First-principles data

Crystal; System; Functional; Remark; Result
reaction Rh(Me-amd)(CO)2* → Rh(CO)2* + Me-amd* on Rh(111) precovered with 11.4 Al per nm²; 1.57 nm² cell, Me-amd: N,N'-dimethylacetamidinate; harmonic transition-state theory on rev-vdW-DF2; "this method missed its lab check on clean surfaces' barriers; the layer has a lower arrangement that the search missed; the surface itself rearranges; the search may have missed a lower arrangement of the layer; no saddle, as the path falls straight to the products; may be too fast, as any rise to the separated fragments isn't counted"; log10 of the reactive sticking probability at 300 °C 0.0
the reaction (CH3)2NNH2* → CH3N(CH2)NH2* + H* on Ru(0001) precovered with 1.3 hfac per nm²; 1.59 nm² cell, hfac: hexafluoroacetylacetonate; harmonic transition-state theory on RPBE//rev-vdW-DF2; "any barrier to entering the layer is left out; may be too fast, as any rise to the separated fragments isn't counted"; common logarithm of the reaction probability per surface collision from the gas phase at 300 °C, layer blocking not included -3.2
reaction MoHCp(CO)3* → MoCp(CO)3* + H* on Mo(110) precovered with 11.4 O per nm²; A = 1.75 nm²; harmonic transition-state theory on rev-vdW-DF2; "this method missed its lab check on clean surfaces' barriers; the layer has a lower arrangement that the search missed; may be too fast, as any rise to the separated fragments isn't counted"; common logarithm of the reaction probability per surface collision from the gas phase at 300 °C, layer blocking not included 0.0
chd(ads) → cyclo[CH2CHCHCHCHCH](ads) + H(ads) on PF3-precovered Ir(111) (2.9 PF3 per nm²); 1.03 nm² cell, chd: 1,3-cyclohexadiene; harmonic transition-state theory on RPBE//rev-vdW-DF2; "any barrier to entering the layer is left out; may be too fast, as any rise to the separated fragments isn't counted"; common logarithm of the reaction probability per surface collision from the gas phase at 300 °C, layer blocking not included -10.6